Simulation summary

We ran optB88-vdW//rev-vdW-DF2 on the reaction Sc(MeCp)3* → Sc(MeCp)2* + (MeCp)* on Al/Sc-terminated Al3Sc(111) precovered with 2.5 CH3CH(CH2)CH3 per nm² (surface cell area 2.03 nm²) (remark: the same calculation in rev-vdW-DF2 missed its lab check on clean surfaces' barriers; the barrier may be too high, as the path starts above the reactants' lowest state; only an estimate, as no saddle converged; the clean surface's value is doubtful) and found that its energy of the transition state less that on the clean surface, both relative to the gas is 0.31 eV. When an O atom (bonded to C and Hf, and to Ru of the surface; one of 3 alike) of intact adsorbed Hf(OiPr)4 on Ru(0001) (clean surface) (coverage 0.63 × 10¹⁴ cm⁻²) is calculated with PBEsol ΔSCF on r2SCAN+rVV10 geometries (remark: its lab check passed, but had no case like this), the core-level O 1s binding energy (from the Fermi level, calibrated to one measured line) is 531.08 eV.